Calculated properties

r2SCAN meta-GGA gives a Ga atom (bonded to 5 O; 2.74 Å from the defect) at interstitial H (charge +1; as a hydroxyl; nearest metals Ga at 2.3 Å, Ga at 2.5 Å, Ga at 2.7 Å, In at 2.9 Å and In at 3.1 Å) in amorphous In-Ga oxide (In:Ga = 1:5) (remark: not checked against measurements; a learned potential made the glass; without the cell's charged background, about 0.2 eV higher per unit of positive charge; with the core hole its sign may differ) a Ga 1s binding energy shift in the initial-state approximation, relative to the Ga mean in the pristine film of -0.09 eV and a ΔE$_B$(Ga 1s, initial state) with respect to the same site in the defect-free cell of 0.28 eV.
r2SCAN meta-GGA predicts that a Ga atom (bonded to 4 O; to 5 O without the defect; 3.92 Å from the defect) at an O vacancy with one H 6.8 Å away (charge +1; as H on metal; the missing O was bonded to 2 In, 1 Ga and 1 Zn; the metals nearest to the vacant site are Zn at 1.9 Å, In at 1.9 Å, Ga at 2.3 Å, In at 2.5 Å and In at 3.4 Å) in a-In–Ga–Zn–O with cation ratio In:Ga:Zn = 3:2:1 (remark: not checked against measurements; a learned potential made the glass; includes a lasting rearrangement of the glass; without the cell's charged background, about 0.2 eV higher per unit of positive charge; with the core hole its sign may differ) has a Ga 1s binding energy shift in the initial-state approximation, relative to the Ga mean in the pristine film of -0.08 eV and a ΔE$_B$(Ga 1s, initial state) with respect to the same site in the defect-free cell of 0.22 eV.
r2SCAN meta-GGA gives a Ga atom (bonded to 5 O; 2.42 Å from the defect) at two interstitial H from a split H2 (charge 0; as one H on metal and a hydroxyl; the metals nearest to either H are Zn at 1.6 Å, Ga at 2.4 Å, Zn at 2.5 Å, Ga at 2.6 Å and Zn at 2.7 Å) in amorphous InGaZnO4 of low density (5.53 g/cm³) (remark: not checked against measurements; a learned potential made the glass; with the core hole its sign may differ) a Ga 1s binding energy shift in the initial-state approximation, relative to the Ga mean in the pristine film of -0.10 eV and a ΔE$_B$(Ga 1s, initial state) with respect to the same site in the defect-free cell of 0.55 eV.
r2SCAN meta-GGA gives a Ga atom (bonded to 4 O; 3.32 Å from the defect) at an O vacancy with two H 3.4 and 5.8 Å away (charge +2; as one H on metal and a hydroxyl; the missing O was bonded to 2 Ga and 1 Zn; the metals nearest to the vacant site are Ga at 1.7 Å, Ga at 2.0 Å, Zn at 2.2 Å, Ga at 3.3 Å and Zn at 3.4 Å) in amorphous Ga-Zn oxide (Ga:Zn = 2:1) (remark: not checked against measurements; a learned potential made the glass; includes a lasting rearrangement of the glass; without the cell's charged background, about 0.2 eV higher per unit of positive charge; with the core hole its sign may differ) a Ga 1s binding energy shift in the initial-state approximation, relative to the Ga mean in the pristine film of 0.09 eV and a ΔE$_B$(Ga 1s, initial state) with respect to the same site in the defect-free cell of -0.05 eV.
r2SCAN meta-GGA gives a Ga atom (bonded to 4 O; 3.45 Å from the defect) at an O vacancy holding one H (charge +1; as H on metal; the missing O was bonded to 1 In, 1 Ga and 1 Zn; nearest metals In at 1.7 Å, Zn at 2.1 Å, Ga at 2.4 Å, In at 3.2 Å and In at 3.4 Å) in a-In–Ga–Zn–O with cation ratio In:Ga:Zn = 2:3:1 (remark: not checked against measurements; a learned potential made the glass; includes a lasting rearrangement of the glass; without the cell's charged background, about 0.2 eV higher per unit of positive charge; with the core hole its sign may differ) a Ga 1s binding energy shift in the initial-state approximation, relative to the Ga mean in the pristine film of -0.17 eV and a ΔE$_B$(Ga 1s, initial state) with respect to the same site in the defect-free cell of -0.09 eV.
r2SCAN meta-GGA predicts that a Ga atom (bonded to 4 O and 1 H; to 5 O without the defect; 1.88 Å from the defect) at an O vacancy holding one H (charge +1; as H on metal; the missing O was bonded to 2 Ga and 2 Zn; nearest metals Ga at 1.8 Å, Ga at 1.9 Å, Zn at 2.5 Å, Zn at 2.7 Å and Zn at 3.3 Å) in a-In–Ga–Zn–O with cation ratio In:Ga:Zn = 1:1:4 (remark: not checked against measurements; a learned potential made the glass; includes a lasting rearrangement of the glass; without the cell's charged background, about 0.2 eV higher per unit of positive charge; with the core hole its sign may differ) has a Ga 1s binding energy shift in the initial-state approximation, relative to the Ga mean in the pristine film of 0.74 eV and a ΔE$_B$(Ga 1s, initial state) with respect to the same site in the defect-free cell of 0.48 eV.
r2SCAN meta-GGA predicts that a Ga atom (bonded to 5 O; 3.66 Å from the defect) at an O vacancy (charge 0; the missing O was bonded to 3 Ga; nearest metals Ga at 1.5 Å, Ga at 1.6 Å, Ga at 2.1 Å, Ga at 3.6 Å and Ga at 3.7 Å) in amorphous Ga-Zn oxide (Ga:Zn = 5:1) (remark: not checked against measurements; a learned potential made the glass; with the core hole its sign may differ) has a Ga 1s binding energy shift in the initial-state approximation, relative to the Ga mean in the pristine film of -0.28 eV and a ΔE$_B$(Ga 1s, initial state) with respect to the same site in the defect-free cell of 0.04 eV.
r2SCAN meta-GGA gives a Ga atom (neighbours O at 1.82, 1.84, 1.84 and 1.85 Å; nearest metal Zn at 3.05 Å) in amorphous Ga-Zn oxide (Ga:Zn = 1:5) (defect-free, quenched sample 3) (remark: not checked against measurements; a learned potential made the glass) a Ga 1s binding energy shift in the initial-state approximation, relative to the Ga mean in the pristine film of 0.17 eV.
r2SCAN meta-GGA predicts that a Ga atom (with a share of the trapped electrons; neighbours O at 1.94, 1.95, 1.97 and 2.19 Å; nearest metal In at 2.81 Å; 1.69 Å from the defect) at an O vacancy with one H 2.6 Å away (charge -1; as H on metal; the missing O was bonded to 3 In and 1 Zn; the metals nearest to the vacant site are Ga at 1.7 Å, In at 1.7 Å, In at 2.5 Å, In at 2.9 Å and Zn at 3.2 Å) in amorphous In-Ga-Zn oxide (In:Ga:Zn = 4:1:1) (remark: not checked against measurements; a learned potential made the glass; metals trap two of the electrons, and in HSE06 such forms are almost never as stable as charge +1; without the cell's charged background, about 0.2 eV higher per unit of positive charge; with the core hole its sign may differ) has a Ga 1s binding energy shift in the initial-state approximation, relative to the Ga mean in the pristine film of 0.21 eV and a ΔE$_B$(Ga 1s, initial state) with respect to the same site in the defect-free cell of 0.23 eV.
r2SCAN meta-GGA gives a Ga atom (bonded to 4 O; 3.36 Å from the defect) at an O vacancy (charge 0; the missing O was bonded to 1 In and 2 Ga; nearest metals Ga at 1.7 Å, In at 1.8 Å, Ga at 2.4 Å, Ga at 3.4 Å and Ga at 3.4 Å) in amorphous indium-gallium oxide (1:2 In:Ga) (remark: not checked against measurements; a learned potential made the glass; it may ionize in a larger cell; with the core hole its sign may differ) a Ga 1s binding energy shift in the initial-state approximation, relative to the Ga mean in the pristine film of 0.18 eV and a ΔE$_B$(Ga 1s, initial state) with respect to the same site in the defect-free cell of 0.30 eV.
r2SCAN meta-GGA gives a Ga atom (bonded to 4 O; 3.82 Å from the defect) at an O vacancy holding one H (charge +1; as H on metal; the missing O was bonded to 2 In and 1 Ga; nearest metals Ga at 2.0 Å, In at 2.3 Å, In at 2.7 Å, Zn at 3.7 Å and Ga at 3.8 Å) in a-In–Ga–Zn–O with cation ratio In:Ga:Zn = 10:1:1 (remark: not checked against measurements; a learned potential made the glass; without the cell's charged background, about 0.2 eV higher per unit of positive charge; with the core hole its sign may differ) a Ga 1s binding energy shift in the initial-state approximation, relative to the Ga mean in the pristine film of 0.08 eV and a ΔE$_B$(Ga 1s, initial state) with respect to the same site in the defect-free cell of 0.20 eV.
r2SCAN meta-GGA gives a Ga atom (bonded to 5 O; 3.37 Å from the defect) at an O vacancy (charge +2; the missing O was bonded to 2 Ga; nearest metals Ga at 2.5 Å, Ga at 2.9 Å, Ga at 3.2 Å, Ga at 3.4 Å and Ga at 3.6 Å) in non-crystalline Ga$_2$O$_3$ (remark: not checked against measurements; a learned potential made the glass; includes a lasting rearrangement of the glass; without the cell's charged background, about 0.2 eV higher per unit of positive charge; with the core hole its sign may differ) a Ga 1s binding energy shift in the initial-state approximation, relative to the Ga mean in the pristine film of -0.70 eV and a ΔE$_B$(Ga 1s, initial state) with respect to the same site in the defect-free cell of -0.23 eV.
r2SCAN meta-GGA gives a Ga atom (bonded to 4 O; 3.10 Å from the defect) at an O vacancy holding one H (charge -1; as H on metal; the missing O was bonded to 1 Ga and 3 Zn; nearest metals Zn at 1.8 Å, Zn at 1.9 Å, Zn at 1.9 Å, Ga at 2.3 Å and Zn at 3.2 Å) in amorphous gallium-zinc oxide (1:2 Ga:Zn) (remark: not checked against measurements; a learned potential made the glass; metals trap two of the electrons, and in HSE06 such forms are almost never as stable as charge +1; without the cell's charged background, about 0.2 eV higher per unit of positive charge; with the core hole its sign may differ) a Ga 1s binding energy shift in the initial-state approximation, relative to the Ga mean in the pristine film of -0.05 eV and a ΔE$_B$(Ga 1s, initial state) with respect to the same site in the defect-free cell of -0.08 eV.
r2SCAN meta-GGA gives a Ga atom (bonded to 4 O; 3.28 Å from the defect) at an O vacancy with one H 2.9 Å away (charge -1; as H on metal; the missing O was bonded to 1 Ga and 2 Zn; the metals nearest to the vacant site are Ga at 1.5 Å, Zn at 1.7 Å, Zn at 1.8 Å, Zn at 2.7 Å and Ga at 3.3 Å) in amorphous In-Ga-Zn oxide (In:Ga:Zn = 1:3:6) (remark: not checked against measurements; a learned potential made the glass; metals trap two of the electrons, and in HSE06 such forms are almost never as stable as charge +1; without the cell's charged background, about 0.2 eV higher per unit of positive charge; with the core hole its sign may differ) a Ga 1s binding energy shift in the initial-state approximation, relative to the Ga mean in the pristine film of 0.08 eV and a ΔE$_B$(Ga 1s, initial state) with respect to the same site in the defect-free cell of 0.10 eV.
r2SCAN meta-GGA predicts that a Ga atom (bonded to 4 O; 2.74 Å from the defect) at an O vacancy (charge +2; the missing O was bonded to 2 Ga; nearest metals Ga at 1.6 Å, Ga at 2.7 Å, Zn at 2.8 Å, Ga at 3.1 Å and In at 3.5 Å) in a-In–Ga–Zn–O with cation ratio In:Ga:Zn = 1:3:2 (remark: not checked against measurements; a learned potential made the glass; includes a lasting rearrangement of the glass; without the cell's charged background, about 0.2 eV higher per unit of positive charge; with the core hole its sign may differ) has a Ga 1s binding energy shift in the initial-state approximation, relative to the Ga mean in the pristine film of 0.18 eV and a ΔE$_B$(Ga 1s, initial state) with respect to the same site in the defect-free cell of 0.24 eV.
r2SCAN meta-GGA gives a Ga atom (bonded to 4 O; 3.67 Å from the defect) at interstitial H (charge -1; as H on metal; nearest metals Zn at 1.6 Å, In at 2.0 Å, In at 2.7 Å, Ga at 3.1 Å and In at 3.4 Å) in a-In–Ga–Zn–O with cation ratio In:Ga:Zn = 3:1:1 (remark: not checked against measurements; a learned potential made the glass; usually not the lowest form at this charge; without the cell's charged background, about 0.2 eV higher per unit of positive charge; with the core hole its sign may differ) a Ga 1s binding energy shift in the initial-state approximation, relative to the Ga mean in the pristine film of -0.33 eV and a ΔE$_B$(Ga 1s, initial state) with respect to the same site in the defect-free cell of -0.18 eV.
r2SCAN meta-GGA gives a Ga atom (bonded to 5 O; 3.87 Å from the defect) at interstitial H (charge -1; as a hydroxyl; nearest metals Zn at 2.4 Å, Zn at 2.4 Å, Ga at 2.8 Å, In at 2.9 Å and Ga at 3.0 Å) in a-In–Ga–Zn–O with cation ratio In:Ga:Zn = 2:1:1 (remark: not checked against measurements; a learned potential made the glass; it may ionize in a larger cell; metals trap two of the electrons, and in HSE06 such forms are almost never as stable as charge +1; without the cell's charged background, about 0.2 eV higher per unit of positive charge; with the core hole its sign may differ) a Ga 1s binding energy shift in the initial-state approximation, relative to the Ga mean in the pristine film of -0.23 eV and a ΔE$_B$(Ga 1s, initial state) with respect to the same site in the defect-free cell of -0.01 eV.